First-principles data

low-density amorphous InGaZnO4 (5.53 g/cm³), In atom (bonded to 6 O at 2.06 to 2.37 Å), defect-free, quenched sample 3 by r2SCAN (remark: such values missed their lab check, which had only other elements; a learned potential made the glass) → nuclear quadrupole interaction constant C_Q(¹¹⁵In) 142 MHz, EFG asymmetry parameter η 0.85